[DD-RSH-CAM] MgZnO₂ (space group #26), Cr(Mg) defect, an ordered alloy (remark: this method missed its lab check on levels): zero-phonon line energy E_ZPL for capture of an electron by the defect with charge +2 = 3.38 eV, structural relaxation energy after a defect of charge +2 captures an electron = 1.61 eV, mean phonon energy ħω for electron capture at q = +2 = 91 meV, Huang–Rhys factor (lower bound) for electron capture in the +2 charge state = 17.7, classical barrier height E_b for radiationless electron capture at defect charge +2 = 0.48 eV, luminescence band maximum for radiative capture of an electron by the defect with charge +2 = 1.77 eV
[DD-RSH-CAM] MgZnSe₂ (space group #115), Hf(Mg) defect, an ordered alloy: zero-phonon line (ZPL) for hole capture at q = +1 = 2.31 eV, relaxation energy for hole capture in charge state +1 = 0.36 eV, average phonon energy for hole capture in charge state +1 = 27 meV, S (Huang–Rhys, lower bound) for h⁺ capture at q = +1 = 13.4, classical hole capture barrier (q = +1) = 2.63 eV, luminescence band maximum for radiative capture of a hole by the defect with charge +1 = 1.95 eV
[r2SCAN with HSE06 band edges + a polaron self-interaction correction] InAl3P4 (space group P-43m), Cu on Al's site, an ordered alloy (remark: this method missed its lab check on levels): zero-phonon line energy E_ZPL for capture of an electron by the defect with charge -1 = 0.94 eV, structural relaxation energy after a defect of charge -1 captures an electron = 0.15 eV, mean phonon energy ħω for electron capture at q = -1 = 34 meV, Huang–Rhys factor (lower bound) for electron capture in the -1 charge state = 4.5, classical barrier height E_b for radiationless electron capture at defect charge -1 = 0.99 eV, emission FWHM at 300 K for electron capture in charge state -1 = 0.22 eV